Calculated properties

We ran DFT-r2SCAN on a (11-22)-oriented Na2Cd3SnO6 surface (P3112) and found that its surface energy is 0.94 J/m2.
We ran r2SCAN+rVV10 on V3SbO10 (Pc) and found that its shear modulus is 41 GPa and its Young's modulus is 100 GPa.
We ran DFT-r2SCAN on Ti5Ta7C8 (R3m) and found that its density is 10.80 g/cm³, its energy above competing phases is 3 meV/atom, its cohesive energy is 7.86 eV/atom and its states at Fermi level is 0.155 per eV per atom.
When Ag0.25Zn0.75 (alloy, P63/mmc) is measured, the band gap is 0 eV (a metal, no gap). When AgZn3 (P-6m2) is calculated with DFT-r2SCAN, the calculated band gap is 0.00 eV.
We ran DFT-PBEsol on DyCuAu (I4mm) and found that its phonon-limited resistivity at 300 K along the best direction is 13.58 μΩ cm, its ratio of the highest to the lowest resistivity by direction is 1.06, its phonon-limited resistivity at 77 K by Ziman's formula is 2.94 μΩ cm, its rise of the phonon-limited resistivity with temperature at 300 K is 0.343 % per K, its Drude lifetime of the electrons at 300 K is 14.2 fs and its plasma energy in PBEsol is 4.99 eV.
We ran DFT-PBEsol on OsGe2 (P4/mmm) and found that its shear modulus is 69 GPa and its Young's modulus is 181 GPa.
We ran DFT-r2SCAN on Hf4CoSi (P4/mcc) (remark: the magnetic order is undecided) and found that its largest atomic moment is 0.24 μB, its magnetisation is 0.00 T, its size of the spin polarisation at Fermi level is 0.00 % and its lead of parallel spins over the best other order is -3 meV per magnetic atom.
We ran r2SCAN+rVV10 on Li2Sn2S3 (R-3m) and found that its bulk modulus is 54 GPa.